Calculated properties

* α-Al2O3 [No. 167], Pb-for-Al substitution, charge 0, spin 1/2, about C3 symmetry, nucleus: O with 3 Al at 1.84 to 1.96 Å and 1 Pb at 2.33 Å, 2.33 Å from the atom with the most spin, mean of 3 alike: r2SCAN on HSE06 geometries nuclear quadrupole coupling constant of ¹⁷O 2.06 MHz, ∫(ρ↑ − ρ↓) dV over the atom's Voronoi cell 0.046 electrons
* baddeleyite-type HfO2, Si–Sn defect pair (Si(Hf)–Sn(Hf)), charge -1, spin 1/2, about C1 symmetry, nucleus: O with 2 Hf at 2.04 to 2.06 Å and 1 Sn at 2.16 Å, 2.16 Å from the atom with the most spin: r2SCAN on HSE06 geometries (remark: this charge is never the stable one) nuclear quadrupole coupling constant of ¹⁷O 1.04 MHz, ∫(ρ↑ − ρ↓) dV over the atom's Voronoi cell 0.052 electrons
* baddeleyite (ZrO2), La–La defect pair (La(Zr)–La(Zr)), charge -1, spin 1/2, about C1 symmetry, nucleus: O with 2 Zr at 2.18 Å and 1 La at 2.54 Å, with the most spin: r2SCAN on HSE06 geometries (remark: this charge is never the stable one) nuclear quadrupole coupling constant of ¹⁷O -13.0 MHz, ∫(ρ↑ − ρ↓) dV over the atom's Voronoi cell 0.746 electrons